DFT results

formula & symmetry & theory & remark & result \\
\hline
orthorhombic GaOBr (gallium oxybromide) & Pmmn & HLE17 & doubtful & harmonic mean of the directional hole effective masses 1.608 m0 \\
Nb2TiN3 & Immm & r²SCAN+D3(BJ) & - & cell volume per atom 10.2 Å³/atom \\
Na2Pd3O4 & Immm & DFT-r2SCAN & - & calculated bandgap 0.55 eV \\
trigonal VTiCSi & P$\bar{3}$m1 & AM05 & - & DOS within ~0.2 eV of E$_{F}$ 0.423 states/eV per atom \\